Crystal	Symmetry	Case	Theory	Remark	Result
PbSiGe2	P3m1, no. 156	(0001) biaxial strain, ε = +0.75%	r2SCAN	doubtful: it includes the strain energy of another functional's geometry	energy relative to the unstrained cell 3.444 meV/atom
ordered Ba0.5Sr0.5TiO3	Amm2, no. 38	-0.5% [100] uniaxial strain	rigid-ion Morse (force field)	doubtful	energy relative to the unstrained cell 0.127 meV/atom; uniaxial stress, positive in tension -0.709 GPa
Hf2TiMoSi4	Pm, no. 6	(001)-plane biaxial strain: +2%, cell clamped out of plane	SevenNet-l3i5 (machine-learned potential)	-	energy relative to the unstrained cell 14.45 meV/atom; mean in-plane stress, positive in tension 6.921 GPa
ordered ZrS1.5Se0.5	-	freestanding sheet, in-plane εxx = εyy = +1.6%	PET-OMat-S+D3(BJ) (machine-learned potential)	-	energy relative to the unstrained cell 5.940 meV/atom; mean in-plane stress, positive in tension 1.593 N/m
BaSrHfZrO6	Pmmm	+1% uniaxial strain along [001], other dimensions held	r2SCAN	-	energy relative to the unstrained cell 1.336 meV/atom; uniaxial stress, positive in tension 2.940 GPa
ordered Hg0.5Zn0.5Cl2	-	freestanding sheet, uniaxially strained in-plane by +3%, normal to a shortest lattice vector	PBE	-	energy relative to the unstrained cell 1.150 meV/atom; uniaxial stress, positive in tension 0.300 N/m
TiIrO4	Cmmm, no. 65	+1% [001] uniaxial strain	MACE-MPA-0 (machine-learned potential)	-	energy relative to the unstrained cell 0.751 meV/atom; uniaxial stress, positive in tension 2.263 GPa
ordered Mo0.25W0.75	Fm-3m, no. 225	(001) biaxial strain, ε = -2%	EAM (force field)	-	energy relative to the unstrained cell 21.81 meV/atom; mean in-plane stress, positive in tension -11.03 GPa